When Ba$_{3}$Bi$_{2}$TeO$_{9}$ in P$\bar{3}$c1, trigonal (structure relaxed at the r²SCAN level) is calculated with HLE17, the calculated least direct gap is 2.65 eV.
We ran BEEF-vdW on ScF3 in Pm-3m and found that its calculated band gap is 6.1 eV.